First-principles data

Crystal	Symmetry	Functional	ΔE_f [eV/atom]
BaAu₄As₂	C2/m	r2SCAN	-0.38